Calculated properties

Formula, System, Functional, Remark, "Electron-impact ionization rate constant (Maxwellian EEDF, T_e = 2 eV) [m³/s]", "Electron-impact ionization rate constant (Maxwellian EEDF, T_e = 3 eV) [m³/s]", "Electron-impact ionization rate constant (Maxwellian EEDF, T_e = 5 eV) [m³/s]", "Electron-impact ionization rate constant (Maxwellian EEDF, T_e = 10 eV) [m³/s]"
gaseous InCl(PH3), name: chloro(phosphine)indium, binary-encounter-Bethe (BEB) theory on G0W0 levels//ωB97X-D3(BJ), not checked against measurements, 6.3e-16, 4.5e-15, 2.5e-14, 1.1e-13
gaseous BCl2(PH3), name: dichloro(phosphine)boron, binary-encounter-Bethe (BEB) theory on G0W0 levels//ωB97X-D3(BJ), not checked against measurements, 8.8e-16, 4.9e-15, 2.5e-14, 1.1e-13
gaseous GeHF2Cl, name: chlorodifluorogermane, binary-encounter-Bethe (BEB) theory on G0W0 levels//ωB97X-D3(BJ), not checked against measurements, 5.7e-17, 7.4e-16, 6.8e-15, 4.5e-14
gaseous MnMe(CO)3, name: tricarbonyl(methyl)manganese, binary-encounter-Bethe (BEB) theory on G0W0 levels//ωB97X-D3(BJ), not checked against measurements; a ground state's spin is unsure, 4.8e-16, 3.2e-15, 1.9e-14, 1e-13
gaseous BH2(OMe), name: methoxyborane, binary-encounter-Bethe (BEB) theory on G0W0 levels//ωB97X-D3(BJ), not checked against measurements, 7.5e-17, 8.4e-16, 6.9e-15, 4.2e-14
gaseous CdF2, name: cadmium difluoride, binary-encounter-Bethe (BEB) theory on G0W0 levels//ωB97X-D3(BJ), not checked against measurements, 3.8e-17, 5e-16, 4.7e-15, 3.3e-14
gaseous Mg(allyl), name: (allyl)magnesium, binary-encounter-Bethe (BEB) theory on G0W0 levels//ωB97X-D3(BJ), not checked against measurements, 1.6e-15, 7.4e-15, 3.1e-14, 1.1e-13
gaseous Pt(OH)(acac), name: (acetylacetonato)(hydroxo)platinum, binary-encounter-Bethe (BEB) theory on Hartree-Fock orbitals with an ωB97M-V threshold, not checked against measurements, 5.3e-16, 3.9e-15, 2.5e-14, 1.3e-13
gaseous Sn(NHMe)4, name: tetrakis(methylamido)tin, binary-encounter-Bethe (BEB) theory on G0W0 levels//ωB97X-D3(BJ), not checked against measurements, 1e-15, 7e-15, 4.1e-14, 2e-13
gaseous FeF2(CO)4, name: tetracarbonyldifluoroiron, binary-encounter-Bethe (BEB) theory on G0W0 levels//ωB97X-D3(BJ), not checked against measurements; a ground state's spin is unsure, 2e-16, 1.9e-15, 1.5e-14, 9.1e-14
gaseous AlCl2Br, name: bromodichloroaluminium, binary-encounter-Bethe (BEB) theory on G0W0 levels//ωB97X-D3(BJ), not checked against measurements, 2.3e-16, 2.4e-15, 1.8e-14, 9.6e-14
gaseous SbCl3(py), name: trichloro(pyridine)antimony, binary-encounter-Bethe (BEB) theory on G0W0 levels//ωB97X-D3(BJ), not checked against measurements, 7.6e-16, 6.4e-15, 4.1e-14, 2.1e-13
gaseous Re(OH), name: hydroxorhenium, binary-encounter-Bethe (BEB) theory on G0W0 levels//ωB97X-D3(BJ), not checked against measurements, 9.8e-16, 5e-15, 2.2e-14, 8.5e-14
gaseous GaMeCl2, name: dichloro(methyl)gallium, binary-encounter-Bethe (BEB) theory on G0W0 levels//ωB97X-D3(BJ), not checked against measurements, 2.2e-16, 2.2e-15, 1.6e-14, 8.7e-14
gaseous Fe(C2Me2)(CO)4, name: (2-butyne)tetracarbonyliron, binary-encounter-Bethe (BEB) theory on G0W0 levels//ωB97X-D3(BJ), not checked against measurements, 8.2e-16, 5.2e-15, 3.1e-14, 1.6e-13
gaseous GaCl2(OCH2CF3), "name: dichloro(2,2,2-trifluoroethoxo)gallium", binary-encounter-Bethe (BEB) theory on G0W0 levels//ωB97X-D3(BJ), not checked against measurements, 1.8e-16, 2e-15, 1.6e-14, 9.7e-14
gaseous Si(nPr)(OMe), name: methoxo(propyl)silicon, binary-encounter-Bethe (BEB) theory on G0W0 levels//ωB97X-D3(BJ), not checked against measurements, 6.1e-16, 4.2e-15, 2.5e-14, 1.3e-13
gaseous GeCl4(py), name: tetrachloro(pyridine)germanium, binary-encounter-Bethe (BEB) theory on G0W0 levels//ωB97X-D3(BJ), not checked against measurements, 6.2e-16, 5.7e-15, 4e-14, 2.1e-13
gaseous W(vtms)(CO)4, name: tetracarbonyl(vinyltrimethylsilane)tungsten, binary-encounter-Bethe (BEB) theory on Hartree-Fock orbitals with an ωB97M-V threshold, not checked against measurements, 1.4e-15, 8.1e-15, 4.3e-14, 2.1e-13
gaseous Si(nPr)Cl3, name: trichloro(propyl)silane, binary-encounter-Bethe (BEB) theory on G0W0 levels//ωB97X-D3(BJ), not checked against measurements, 3e-16, 3.2e-15, 2.5e-14, 1.4e-13
gaseous ScH3, name: scandium trihydride, binary-encounter-Bethe (BEB) theory on G0W0 levels//ωB97X-D3(BJ), not checked against measurements, 3.1e-16, 2.3e-15, 1.3e-14, 5.4e-14
gaseous ScFCl2, name: dichlorofluoroscandium, binary-encounter-Bethe (BEB) theory on G0W0 levels//ωB97X-D3(BJ), not checked against measurements, 1.7e-16, 1.8e-15, 1.4e-14, 7.6e-14
gaseous GaMe2(OH2), name: aquadimethylgallium, binary-encounter-Bethe (BEB) theory on G0W0 levels//ωB97X-D3(BJ), not checked against measurements, 1e-15, 5e-15, 2.4e-14, 1e-13
gaseous TiOBr2, name: dibromooxotitanium, binary-encounter-Bethe (BEB) theory on G0W0 levels//ωB97X-D3(BJ), not checked against measurements, 3.2e-16, 2.9e-15, 2e-14, 9.9e-14